First-principles data

formula  symmetry  method  theoretical smallest direct gap [eV]  harmonic mean of the directional hole effective masses [mₑ]  G_VRH [GPa]  modulus of elasticity (Hill average) [GPa]  C11 [GPa]  C12 [GPa]
In4Se3S  No. 160  HSE06+D3(BJ)  1.246  0.262  18.86  47.63  78.42  26.00